DFT results

PET-OMat-S (machine-learned potential) gives monoclinic CaPdGa (No. 14) ((100)-plane biaxial strain: +3%, cell clamped out of plane) an E(ε) − E(0) of 12.22 meV/atom and an average in-plane normal stress (+ tensile, − compressive) of 2.820 GPa.

DFT-PBEsol predicts that In3AlNAs3 (P3m1) (+1.2% biaxial strain in the (0001) plane) has an E(ε) − E(0) of 2.686 meV/atom and an average in-plane normal stress (+ tensile, − compressive) of 1.509 GPa.

DFT-HSE06 predicts that tetragonal CdHg3Te4 (No. 121) ((100)-plane biaxial strain: +2%, cell clamped out of plane) has an E(ε) − E(0) of 7.542 meV/atom and an average in-plane normal stress (+ tensile, − compressive) of 1.617 GPa.

DFT-PBEsol predicts that WAu5 (P-62m) (+2.4% biaxial strain in the (0001) plane) (remark: doubtful: two programs disagree under PBEsol) has an E(ε) − E(0) of 16.87 meV/atom.

PET-OMat-S (machine-learned potential) gives tetragonal Li8Cu (No. 139) (biaxial ε∥ = +2%, (100) plane) an E(ε) − E(0) of 1.407 meV/atom and an average in-plane normal stress (+ tensile, − compressive) of 0.644 GPa.

DFT-PBEsol predicts that monoclinic AuAgS4 (No. 13) (biaxial ε∥ = +3%, (001) plane) has an E(ε) − E(0) of 7.798 meV/atom and an average in-plane normal stress (+ tensile, − compressive) of 2.075 GPa.

MACE-MPA-0 (machine-learned potential) gives triclinic Zn4Cd6SeSTe8 (No. 1) ((001)-plane biaxial strain: +1%, cell clamped out of plane) an E(ε) − E(0) of 1.782 meV/atom and an average in-plane normal stress (+ tensile, − compressive) of 0.872 GPa.

MACE-MPA-0 (machine-learned potential) gives rhombohedral Mg2Sn5S5Se2 (No. 160) (biaxial ε∥ = -1.6%, (10-10) plane) an E(ε) − E(0) of 3.024 meV/atom and an average in-plane normal stress (+ tensile, − compressive) of -1.252 GPa.

DFT-PBEsol gives hexagonal RbGeBi (No. 186) (shear strain of +5.4% between the [1-100] and [0001] directions) an E(ε) − E(0) of 4.239 meV/atom and a σ_shear of 0.697 GPa.

PET-OMAD-S (machine-learned potential) gives tetragonal Ca2Ni2O5 (No. 123) ((110)-plane biaxial strain: +3.6%, cell clamped out of plane) an E(ε) − E(0) of 27.65 meV/atom and an average in-plane normal stress (+ tensile, − compressive) of 10.38 GPa.

MACE-MPA-0+D3(BJ) (machine-learned potential) gives monoclinic MgCdSn4O6 (No. 6) ((001)-plane biaxial strain: +2%, cell clamped out of plane) an E(ε) − E(0) of 3.789 meV/atom and an average in-plane normal stress (+ tensile, − compressive) of 1.659 GPa.

SevenNet-0+D3(BJ) (machine-learned potential) gives tetragonal TeI4 (No. 141) (biaxial ε∥ = +1.2%, (001) plane) an E(ε) − E(0) of 0.550 meV/atom and an average in-plane normal stress (+ tensile, − compressive) of 0.162 GPa.

MACE-MPA-0+D3(BJ) (machine-learned potential) predicts that monoclinic ZrO2 (ε_[001] = -1.5%, uniaxial) has an E(ε) − E(0) of 1.349 meV/atom and a uniaxial stress σ (positive in tension) of -2.343 GPa.

Tersoff (force field) gives 8H-SiC (No. 186) (shear strain of +1.8% between the [11-20] and [1-100] directions) an E(ε) − E(0) of 1.889 meV/atom and a σ_shear of 3.247 GPa.

EAM (force field) gives WMo (Cmm2) (+2% biaxial strain in the (001) plane) an E(ε) − E(0) of 18.69 meV/atom and an average in-plane normal stress (+ tensile, − compressive) of 9.111 GPa.

rev-vdW-DF2 predicts that hexagonal Ga2TeSe (No. 186) (biaxial ε∥ = +1.6%, (0001) plane) has an E(ε) − E(0) of 3.506 meV/atom and an average in-plane normal stress (+ tensile, − compressive) of 1.330 GPa.